First-principles data

Calculations on Br₅IMg₂Mn (Cm, No. 8) with DFT-LDA (remark: doubtful: it includes the strain energy of another functional's geometry) yield an energy of mixing from Mg2MnI6 and Mg2MnBr6 in the P-31m structure of 6.884 meV/atom.